Calculated properties

| formula | symmetry | functional | result |
|---|---|---|---|
| Ga₆Y | P4/nbm | r2SCAN | absorption of a small sphere in water (400 to 700 nm) 7.8 μm²/μm³; absorption of a small sphere in water (700 to 1350 nm) 2.5 μm²/μm³ |
| NaLuO2 | R-3m | r2SCAN | electron density of states mass 0.39 m_e; effective density of conduction states at 300 K 6.2e+18 per cm³; distance to the next conduction band 2.44 eV; hole mass 2.0 m_e; hole density of states mass 4.2 m_e; effective density of valence states at 300 K 2.2e+20 per cm³ |
| Ni₂FeY₂ | Immm | r2SCAN | shear modulus 33.6 GPa; Young's modulus 89.7 GPa; Poisson ratio 0.33; density 6.39 g/cm³; hydrostatic bulk modulus 88.3 GPa; universal anisotropy index 1.1 |
| Mg₂Ba₃ | P4/mmm | r2SCAN | formation energy 0.0 eV/atom |
| PuIn₂O₆ | P4₂/mnm | r²SCAN+U | nearest neighbours (Pu–O) 2.07 Å; nearest neighbours (In–O) 2.15 Å |
| Au₃NiLa₂ | Pmm2 | r2SCAN | nearest neighbours (Ni–Au) 2.52 Å; nearest neighbours (Au–Au) 2.75 Å; nearest neighbours (La–Ni) 2.92 Å; nearest neighbours (La–Au) 3.05 Å |
| RbZrCl5 | C2/c | r²SCAN+rVV10 | energy above hull 73 meV/atom; cohesive energy 4.12 eV/atom; density 2.91 g/cm³ |
| In₃Au₃Pd₂ | P6̄2m | r2SCAN | elastic constant (C11) 185 GPa; elastic constant (C12) 112 GPa; elastic constant (C13) 96.6 GPa; elastic constant (C33) 124 GPa; elastic constant (C44) 41.9 GPa |
| MnTl₂CsBr₅ | I4/mcm | r²SCAN+U+rVV10 | distance to the next valence band of its spin 0.00 eV |
| TiSi2 | Pnma | r2SCAN | mean Bader charge (Ti) 1.27 e; mean Bader charge (Si) -0.63 e |
| AgScY | I4mm | r2SCAN | absorption of a small sphere in water (400 to 700 nm) 24 μm²/μm³; absorption of a small sphere in water (700 to 1350 nm) 7.7 μm²/μm³ |
| Nb₇BaO₉ | P4/mmm | r2SCAN | field gradient Vzz (Ba) 1.31 ×10²¹ V/m²; field gradient's asymmetry (Ba) 0.00; quadrupole coupling size (Ba) 7.45 MHz; highest NQR line (Ba) 3.72 MHz |
| Al₄Fe₉La | I4/mcm | r2SCAN | volume 14 Å³/atom |
| Y4Ag2AuGa | R-3m | r2SCAN | volume 23 Å³/atom |
| Sn₂Ga₂Sr | I4/mmm | r2SCAN | volume 27 Å³/atom |
| C12H14Cl4N4O2Pt | P-1 | r²SCAN+rVV10 | elastic constant (C24) 0.9 GPa; elastic constant (C25) 0.1 GPa; elastic constant (C26) 0.3 GPa; elastic constant (C34) 3.6 GPa; elastic constant (C35) -1.0 GPa; elastic constant (C36) 5.7 GPa |
| OsNa₅O₄N | Cmcm | r²SCAN shifted to the HSE06 gap | theoretical onset above band gap 0.25 eV; onset of direct absorption at 10 per μm 5.16 eV; direct absorption at 589 nm 0.00 per μm; efficiency of an ideal solar cell 0.5 μm thick by direct absorption 7.1 % |
| PbNa₆Br₈ | Fm3̄m | r²SCAN + SOC | valence spin splitting 0.00 meV; valence spin splitting coefficient α 0.00 eV Å; conduction spin splitting 0.00 meV; conduction spin splitting coefficient α 0.00 eV Å |
| Y6AgGa5 | Cmmm | r2SCAN | nearest neighbours (Y–Ga) 3.04 Å; nearest neighbours (Y–Ag) 3.11 Å |
| CrCaO₃ | P1̄ | r²SCAN+U | mean spins with what they induce (Cr) 2 μB |
| PdNi₃ | P6₃/mmc | r2SCAN | nearest neighbours (Ni–Ni) 2.47 Å; nearest neighbours (Ni–Pd) 2.54 Å |
| AgKPo | P4/nmm | r²SCAN+rVV10 | formation energy -0.6 eV/atom |
| Sc3Ga2 | I4/mcm | r2SCAN | magnetic moment 0.1 μB/atom |
| C₁₂H₁₆Cl₂N₂O | P1̄ | r²SCAN+rVV10 | mean Bader basin volume (C) 10.2 Å³; mean Bader basin volume (H) 5.1 Å³; mean Bader basin volume (O) 21.1 Å³; mean Bader basin volume (N) 12.5 Å³; mean Bader basin volume (Cl) 34.0 Å³ |